Computed values

A Zn atom (bonded to 4 O; 3.93 Å from the defect) at an O vacancy (charge 0; the missing O was bonded to 1 In, 1 Ga and 2 Zn; nearest metals Ga at 1.5 Å, In at 2.0 Å, Zn at 2.1 Å, Zn at 2.8 Å and Zn at 2.9 Å) in In-Ga-Zn oxide (amorphous, 5:1:6 metal atomic ratio) was studied in r²SCAN (remark: not checked against measurements; a learned potential made the glass; with the core hole its sign may differ), where its initial-state Zn 1s binding energy relative to the average for zinc in the defect-free film equals 0.05 eV and its initial-state chemical shift of the Zn 1s XPS binding energy from the same atom's defect-free value equals 0.26 eV.
Within r²SCAN, a Zn atom (bonded to 5 O; 3.68 Å from the defect) at interstitial H (charge +1; as a hydroxyl; nearest metals In at 2.6 Å, Zn at 2.6 Å, In at 2.6 Å, Ga at 2.7 Å and Zn at 2.9 Å) in a-InGaZnO4 obtained at a quenching rate of 3 K ps⁻¹ (remark: not checked against measurements; a learned potential made the glass; includes a lasting rearrangement of the glass; without the cell's charged background, about 0.2 eV higher per unit of positive charge; with the core hole its sign may differ) is found to have an initial-state Zn 1s binding energy relative to the average for zinc in the defect-free film of -0.24 eV and an initial-state chemical shift of the Zn 1s XPS binding energy from the same atom's defect-free value of 0.03 eV.
A Zn atom (bonded to 4 O; 3.75 Å from the defect) at an O vacancy holding one H (charge +1; as H on metal; the missing O was bonded to 3 In and 1 Zn; nearest metals Zn at 2.0 Å, In at 2.2 Å, In at 2.2 Å, In at 2.7 Å and Zn at 3.3 Å) in amorphous indium zinc oxide with an atomic In:Zn ratio of 1:1 was studied in r²SCAN (remark: not checked against measurements; a learned potential made the glass; without the cell's charged background, about 0.2 eV higher per unit of positive charge; with the core hole its sign may differ), where its initial-state Zn 1s binding energy relative to the average for zinc in the defect-free film equals -0.19 eV and its initial-state chemical shift of the Zn 1s XPS binding energy from the same atom's defect-free value equals 0.07 eV.
Within r²SCAN, a Zn atom (bonded to 5 O; 2.52 Å from the defect) at interstitial H (charge +1; as a hydroxyl; nearest metals Zn at 2.3 Å, Zn at 2.4 Å, Zn at 2.5 Å, Zn at 2.7 Å and Zn at 2.7 Å) in amorphous gallium zinc oxide with an atomic Ga:Zn ratio of 1:5 (remark: not checked against measurements; a learned potential made the glass; includes a lasting rearrangement of the glass; without the cell's charged background, about 0.2 eV higher per unit of positive charge; with the core hole its sign may differ) is found to have an initial-state Zn 1s binding energy relative to the average for zinc in the defect-free film of -0.45 eV and an initial-state chemical shift of the Zn 1s XPS binding energy from the same atom's defect-free value of -0.06 eV.
Within r²SCAN, a Zn atom (bonded to 4 O; 3.96 Å from the defect) at interstitial H (charge +1; as a hydroxyl; nearest metals Zn at 2.3 Å, In at 2.3 Å, Zn at 2.4 Å, Ga at 2.7 Å and Zn at 3.0 Å) in In-Ga-Zn oxide (amorphous, 2:1:3 metal atomic ratio) (remark: not checked against measurements; a learned potential made the glass; without the cell's charged background, about 0.2 eV higher per unit of positive charge; with the core hole its sign may differ) is found to have an initial-state Zn 1s binding energy relative to the average for zinc in the defect-free film of 0.04 eV and an initial-state chemical shift of the Zn 1s XPS binding energy from the same atom's defect-free value of 0.02 eV.
A Zn atom (bonded to 4 O; 3.98 Å from the defect) at an O vacancy holding one H (charge +1; as H on metal; the missing O was bonded to 2 Ga and 2 Zn; nearest metals Ga at 1.8 Å, Zn at 2.1 Å, Ga at 2.4 Å, Zn at 2.6 Å and Ga at 3.4 Å) in amorphous gallium zinc oxide with an atomic Ga:Zn ratio of 2:1 was studied in r²SCAN (remark: not checked against measurements; a learned potential made the glass; without the cell's charged background, about 0.2 eV higher per unit of positive charge; with the core hole its sign may differ), where its initial-state Zn 1s binding energy relative to the average for zinc in the defect-free film equals -0.23 eV and its initial-state chemical shift of the Zn 1s XPS binding energy from the same atom's defect-free value equals 0.01 eV.
A Zn atom (bonded to 4 O; 3.99 Å from the defect) at an O vacancy holding one H (charge +1; as H on metal; the missing O was bonded to 4 Zn; nearest metals Zn at 1.9 Å, Zn at 2.0 Å, Zn at 2.0 Å, Zn at 2.8 Å and Zn at 3.1 Å) in amorphous indium zinc oxide with an atomic In:Zn ratio of 1:5 was studied in r²SCAN (remark: not checked against measurements; a learned potential made the glass; without the cell's charged background, about 0.2 eV higher per unit of positive charge; with the core hole its sign may differ), where its initial-state Zn 1s binding energy relative to the average for zinc in the defect-free film equals 0.30 eV and its initial-state chemical shift of the Zn 1s XPS binding energy from the same atom's defect-free value equals 0.02 eV.
A Zn atom (bonded to 4 O; 3.46 Å from the defect) at an O vacancy holding one H (charge +1; as H on metal; the missing O was bonded to 1 In and 3 Zn; nearest metals Zn at 2.0 Å, Zn at 2.0 Å, In at 2.4 Å, Zn at 2.4 Å and Zn at 3.2 Å) in amorphous indium zinc oxide with an atomic In:Zn ratio of 1:3 was studied in r²SCAN (remark: not checked against measurements; a learned potential made the glass; without the cell's charged background, about 0.2 eV higher per unit of positive charge; with the core hole its sign may differ), where its initial-state Zn 1s binding energy relative to the average for zinc in the defect-free film equals 0.15 eV and its initial-state chemical shift of the Zn 1s XPS binding energy from the same atom's defect-free value equals 0.06 eV.